[B2GP-PLYP-D3(BJ)//ωB97X-D3(BJ)] gas-phase dissociative electron attachment e⁻ + phenol → C6H5O⁻ (SMILES Oc1[c]cccc1) + H (remark: not checked against measurements): thermochemical onset at 0 K = 3.10 eV
[B2GP-PLYP-D3(BJ)//ωB97X-D3(BJ)] gas-phase reaction e + AsHF → AsH + F⁺ + 2e (remark: not checked against measurements): thermochemical onset at 0 K = 21.56 eV